Computed values

r2SCAN predicts that trigonal Zr3TaNb2N6 [No. 156] has a density of states within about 0.4 eV of the Fermi level of 0.315 states/eV per atom.
r2SCAN predicts that Ni at the Zn position in cubic RhZnSn [No. 216] (1 out of 8) has a density of states within about 0.4 eV of the Fermi level of 0.502 states/eV per atom.
optB88-vdW predicts that Si at the Al position (site 2 of 7) in triclinic MoAl4 [No. 1] (1 out of 24) has a density of states within about 0.4 eV of the Fermi level of 0.301 states/eV per atom.
M11-L predicts that a neutral missing Pt atom (next to 3 Ga) in hexagonal Mg4Pt2GaSi [No. 187] (32-atom supercell) has a density of states within about 0.4 eV of the Fermi level of 0.205 states/eV per atom.
HSE06 gives a neutral missing Sb atom in tetragonal AgCu2SbTe4 [No. 121] (40-atom supercell) a density of states within about 0.4 eV of the Fermi level of 0.328 states/eV per atom.
LDA gives cubic HfCu4Al [No. 216] a density of states within about 0.4 eV of the Fermi level of 0.456 states/eV per atom.
SCAN gives orthorhombic Ti2NbB4 [No. 71] a density of states within about 0.4 eV of the Fermi level of 0.294 states/eV per atom.
HSE03 gives tetragonal TaNbNi2Si4 [No. 99] a density of states within about 0.4 eV of the Fermi level of 0.279 states/eV per atom, a spin polarisation near the Fermi level of -29.03 % and a largest spin moment on one atom of 0.532 μB.
PBEsol gives a neutral B interstitial defect in monoclinic Ag7Cu2 [No. 12] (36-atom supercell) a density of states within about 0.4 eV of the Fermi level of 0.271 states/eV per atom.
PBEsol predicts that Gd at the La position in cubic La2ZnGe [No. 225] (1 out of 16) has a density of states within about 0.4 eV of the Fermi level of 0.776 states/eV per atom, a spin polarisation near the Fermi level of -6.96 %, a net spin moment of the cell of 7.101 μB and a largest spin moment on one atom of 7.076 μB.
HSE03 gives SrMg4Zn [Pmma] a density of states within about 0.4 eV of the Fermi level of 0.427 states/eV per atom.
r2SCAN+SOC gives Te at the Sb position in orthorhombic ordered YAs0.75Sb0.25 [No. 65] (1 out of 4) a density of states within about 0.4 eV of the Fermi level of 0.119 states/eV per atom.
HSE06+D3(BJ) gives a neutral Ta-on-Hf antisite (site 2 of 2) in Hf3TaSe8 [P-3m1] (36-atom cell) a density of states within about 0.4 eV of the Fermi level of 0.269 states/eV per atom.
r2SCAN predicts that a neutral missing Rh atom in hexagonal Ca2RhIn3 [No. 194] (36-atom supercell) has a density of states within about 0.4 eV of the Fermi level of 0.481 states/eV per atom.
rVV10 gives trigonal ordered NbSe1.75S0.25 [No. 156] a density of states within about 0.4 eV of the Fermi level of 0.580 states/eV per atom and an energy of mixing from NbSe2 and NbS2 in the P-3m1 structure of 0.540 meV/atom.
HSE12s predicts that tetragonal CrPt2Pd [No. 123] has a density of states within about 0.4 eV of the Fermi level of 0.617 states/eV per atom, a spin polarisation near the Fermi level of 50.42 % and a largest spin moment on one atom of 3.685 μB.
r2SCAN gives Sb substituting for Co in CoIrF6 [R-3] (1 in 4) (remark: doubtful) a density of states within about 0.4 eV of the Fermi level of 0.324 states/eV per atom.
OFR2 gives a neutral Cu interstitial in BaOsBiO6 [P312] (27-atom cell) a density of states within about 0.4 eV of the Fermi level of 0.293 states/eV per atom, a spin polarisation near the Fermi level of 46.02 %, a net spin moment of the cell of 4 μB and a largest spin moment on one atom of 0.931 μB.
r2SCAN gives Cd at the Au position in rhombohedral Y4AuCu2Zn [No. 166] (1 out of 4) a density of states within about 0.4 eV of the Fermi level of 0.659 states/eV per atom.
HSE06 predicts that hexagonal ZrOs3B2 [No. 191] has a density of states within about 0.4 eV of the Fermi level of 0.543 states/eV per atom.
r2SCAN+SOC gives cubic Y3AlN [No. 221] a density of states within about 0.4 eV of the Fermi level of 0.381 states/eV per atom.
HSEsol predicts that Co at the Ni position in hexagonal Zr5NiSb3 [No. 193] (with 25% cobalt) has a density of states within about 0.4 eV of the Fermi level of 0.476 states/eV per atom.
SOGGA predicts that a neutral Pt-on-Ni antisite (next to 4 Co and 8 Ni) in tetragonal CoPtNi6 [No. 123] (32-atom supercell) has a density of states within about 0.4 eV of the Fermi level of 1.401 states/eV per atom, a spin polarisation near the Fermi level of -57.17 %, a net spin moment of the cell of 23.19 μB and a largest spin moment on one atom of 1.769 μB.
r2SCAN predicts that Ge substituting for Al in Nb6PtAl [Pm-3] (1 in 4) has a density of states within about 0.4 eV of the Fermi level of 1.122 states/eV per atom.